Calculated properties

Cs$_{2}$PuCl$_{5}$ (Pnma, #62) was studied in r²SCAN+U, where its Bader volume averaged over Cs sites equals 40.3 Å^3, its Bader volume averaged over Pu sites equals 20.3 Å^3 and its Bader volume averaged over Cl sites equals 35.8 Å^3.
Within DFT-r2SCAN, CaPd$_{3}$S$_{4}$ (Pm$\bar{3}$n, #223) is found to have a Bader volume averaged over Ca sites of 12.5 Å^3, a Bader volume averaged over Pd sites of 18.0 Å^3 and a Bader volume averaged over S sites of 20.3 Å^3.
Within DFT-r2SCAN, TiRh$_{5}$Zn$_{4}$ (P4/mmm, #123) is found to have a Bader volume averaged over Ti sites of 8.8 Å^3, a Bader volume averaged over Rh sites of 16.8 Å^3 and a Bader volume averaged over Zn sites of 10.7 Å^3.
Na$_{2}$Ni$_{2}$PtO$_{6}$ (C2/m, #12) was studied in r²SCAN+U, where its Bader volume averaged over Na sites equals 8.0 Å^3, its Bader volume averaged over Ni sites equals 7.9 Å^3, its Bader volume averaged over Pt sites equals 12.8 Å^3 and its Bader volume averaged over O sites equals 13.1 Å^3.